Pd5Zn in P-62m was studied in rSCAN, where its density of states N(E) averaged over approximately E_F ± 0.2 eV equals 1.338 states/eV per atom.
Within DFT (LDA), GeSe2 in R-3m (on the lattice of HfSe2) is found to have a density of states N(E) averaged over approximately E_F ± 0.2 eV of 0.685 states/eV per atom and a mean Fermi velocity ⟨v_F⟩ of 2.911 10⁵ m/s.
V2NAs in P63/mmc was studied in DFT-HSE06, where its density of states N(E) averaged over approximately E_F ± 0.2 eV equals 0.573 states/eV per atom.
Within vdW-DF-cx, ZrIrAuZn in I-4m2 is found to have a density of states N(E) averaged over approximately E_F ± 0.2 eV of 0.361 states/eV per atom and a mean Fermi velocity ⟨v_F⟩ of 2.766 10⁵ m/s.
BaCdAl in I4/mmm (in the unit cell of BaMgAl) was studied in DFT-r2SCAN, where its density of states N(E) averaged over approximately E_F ± 0.2 eV equals 0.609 states/eV per atom.
HfTiPd2W2 in Imm2 was studied in rev-vdW-DF2, where its density of states N(E) averaged over approximately E_F ± 0.2 eV equals 1.047 states/eV per atom.
Within DFT-r2SCAN, LaScGa2 in P4/mmm (+0.5% uniaxial strain along [001]) is found to have a density of states N(E) averaged over approximately E_F ± 0.2 eV of 0.558 states/eV per atom, a mean Fermi velocity ⟨v_F⟩ of 4.111 10⁵ m/s, a strain energy of 0.100 meV per atom and an applied uniaxial stress (σ > 0 for tension) of 0.443 GPa.
Within SOGGA, CrMn2Ga in Fm-3m (+2.4% isotropic strain within the (001) plane) (remark: doubtful) is found to have a density of states N(E) averaged over approximately E_F ± 0.2 eV of 0.858 states/eV per atom, a mean Fermi velocity ⟨v_F⟩ of 1.910 10⁵ m/s, a degree of spin polarisation around E_F of -82.26 %, a maximum atom-resolved spin moment of 1.063 μB, a strain energy of 11.50 meV per atom and a direction-averaged in-plane stress σ_ip (positive for tension) of 6.505 GPa.